DFT results

- La3Fe2Sn7 (P2/m), Y on the La site (next to 4 Fe and 10 Sn), sublattice concentration 1/6: WC DOS near EF (about ±0.4 eV) 0.708 states/eV per atom, DOS spin polarization near EF -24.54 %